## α-Al2O3 (space group R-3c), F on O's site next to a vacancy of O, charge 0, spin 1/2, about C1 symmetry, nucleus: Al with 4 O at 1.84 to 1.97 Å and 1 F at 2.07 Å, 2.62 Å from the atom with the most spin
HSE06 hybrid DFT results
remark: the isotropic part lacks core polarization
²⁷Al isotropic hyperfine coupling constant: 712 MHz
²⁷Al anisotropic hyperfine constant b (A∥ = a + 2b): 24.8 MHz

## wurtzite AlN (space group P63mc), O on N's site, charge 0, spin 1/2, about Cs symmetry, nucleus: Al with 4 N at 1.89 to 1.92 Å, 2.95 Å from the atom with the most spin
DD-PBE0 on HSE06 geometries results
remark: this charge is never the stable one; the isotropic part lacks core polarization
²⁷Al isotropic hyperfine coupling constant: -9.65 MHz
²⁷Al anisotropic hyperfine constant b (A∥ = a + 2b): 3.09 MHz